DFT results

r2SCAN+rVV10 run on yttrium chloride in P63/mcm, hexagonal finished: energy of formation = -2.59 eV/atom; vs experiment: YCl3 (CrCl3 type, C2/m): formation enthalpy = -232.7 kcal/mol (298 K)
r2SCAN+rVV10 run on double perovskite Ba2YBiO6 in Fm-3m, cubic finished: density = 7.04 g/cm³, energy above competing phases = 7 meV/atom, cohesive energy = 5.59 eV/atom
r2SCAN+rVV10 run on RbAuP in P4/nmm, tetragonal finished: density = 5.41 g/cm³, energy above competing phases = 173 meV/atom, cohesive energy = 3.10 eV/atom, states at Fermi level = 0.15 per eV per atom
r2SCAN run on Li2Zn3Mo4N8 in P-3m1, trigonal finished: net moment = 0.00 μB/atom
r2SCAN run on AgIrS2 in R3m, rhombohedral finished: density = 8.17 g/cm³, cohesive energy = 4.31 eV/atom
r2SCAN+rVV10 run on NaAsF6 in Pn-3 finished: density = 3.15 g/cm³, energy above competing phases = 11 meV/atom, cohesive energy = 3.80 eV/atom
r2SCAN+rVV10 run on ScNiGa5 in P4/mmm, tetragonal finished: net moment = 0.00 μB/atom
PBEsol run on Pd2SbI2 in R3m, rhombohedral finished: logarithmic mean energy of the phonons that couple = 8.0 meV, London penetration depth without defects = 92 nm, coherence length without defects = 3699 nm, product of λ and the phonons' mean square energy = 41 meV²